Simulation summary

Within PET-OMat-S (machine-learned potential), platinum substituting for silicon (site 1 of 2) in triclinic SiO$_2$ [No. 2] (1 in every 12 substituted) (remark: doubtful) is found to have a substitution energy of 9.9 eV. Within r2SCAN, a (0 1 0)-oriented surface of monoclinic Sr$_3$Zn$_2$Sn$_4$ [No. 12] (9.3 Å thick film) is found to have a mean distance to the nearest neighbour of 2.913 Å, a distance between the film's outermost nuclei of 7.699 Å and a shortest distance between two atoms of 2.662 Å.